First-principles data

Formula & Symmetry & Case & Functional & Result \\
\hline
Hg$_{5}$O$_{2}$ (mercury oxide) & P$\bar{1}$ & temperature: 600, doping: 20 & a constant relaxation time in r²SCAN & constant-relaxation-time thermoelectric power for 10²⁰ electrons/cm³ at 600 K -75 μV K⁻¹; thermopower at 600 K for hole doping of 10²⁰ cm⁻³ within the constant scattering time approximation 204 μV K⁻¹ \\
Cu$_{2}$SiSe$_{3}$ & Imm2 & temperature: 600, doping: 20 & a constant relaxation time in r²SCAN with spin-orbit coupling & constant-relaxation-time thermoelectric power for 10²⁰ electrons/cm³ at 600 K -75 μV K⁻¹; thermopower at 600 K for hole doping of 10²⁰ cm⁻³ within the constant scattering time approximation 16 μV K⁻¹ \\
ZrCl4 & Cmmm & temperature: 600, bands: hse06, doping: 20 & Boltzmann transport at a constant relaxation time (r²SCAN's bands fitted to HSE06's, with spin-orbit coupling) & constant-relaxation-time thermoelectric power for 10²⁰ electrons/cm³ at 600 K -328 μV K⁻¹; inertial (conductivity) effective mass at 600 K with 10²⁰ electrons/cm³ 1.41 mₑ; complexity factor N$_{v}$*K* at an electron doping level of 10²⁰ cm⁻³ and T = 600 K 3.0; power factor S²σ at optimal electron doping at 600 K for a relaxation time of 10 fs 35.5 μW/(cm K²); maximum n-type power factor along the best axis at 600 K (τ = 10 fs) 106.8 μW/(cm K²); best-to-worst-axis S²σ ratio at 600 K, at the electron concentration that maximises the best-axis S²σ 427.8 \\
PbTe (lead telluride) & P6$_{3}$/mmc & temperature: 600, bands: hse06, doping: 20 & Boltzmann transport at a constant relaxation time (r²SCAN's bands fitted to HSE06's, with spin-orbit coupling) & constant-relaxation-time thermoelectric power for 10²⁰ electrons/cm³ at 600 K -74 μV K⁻¹; inertial (conductivity) effective mass at 600 K with 10²⁰ electrons/cm³ 0.14 mₑ; complexity factor N$_{v}$*K* at an electron doping level of 10²⁰ cm⁻³ and T = 600 K 2.9; power factor S²σ at optimal electron doping at 600 K for a relaxation time of 10 fs 11.2 μW/(cm K²); maximum n-type power factor along the best axis at 600 K (τ = 10 fs) 19.4 μW/(cm K²); best-to-worst-axis S²σ ratio at 600 K, at the electron concentration that maximises the best-axis S²σ 2.6 \\
Hg$_{2}$O (mercury oxide) & C2/c & temperature: 600, doping: 20 & a constant relaxation time in r²SCAN with spin-orbit coupling & constant-relaxation-time thermoelectric power for 10²⁰ electrons/cm³ at 600 K -99 μV K⁻¹; thermopower at 600 K for hole doping of 10²⁰ cm⁻³ within the constant scattering time approximation 241 μV K⁻¹ \\
LiBaP & P63/mmc & temperature: 600, doping: 20 & a constant relaxation time in r²SCAN with spin-orbit coupling & constant-relaxation-time thermoelectric power for 10²⁰ electrons/cm³ at 600 K -244 μV K⁻¹; thermopower at 600 K for hole doping of 10²⁰ cm⁻³ within the constant scattering time approximation 217 μV K⁻¹ \\
AlSnTe (aluminum tin telluride) & R$\bar{3}$m & temperature: 600, doping: 20 & a constant relaxation time in r²SCAN with spin-orbit coupling & constant-relaxation-time thermoelectric power for 10²⁰ electrons/cm³ at 600 K -175 μV K⁻¹; thermopower at 600 K for hole doping of 10²⁰ cm⁻³ within the constant scattering time approximation 63 μV K⁻¹ \\
YHTe & P-6m2 & temperature: 600, doping: 20 & a constant relaxation time in r²SCAN with spin-orbit coupling & constant-relaxation-time thermoelectric power for 10²⁰ electrons/cm³ at 600 K -267 μV K⁻¹; thermopower at 600 K for hole doping of 10²⁰ cm⁻³ within the constant scattering time approximation 107 μV K⁻¹ \\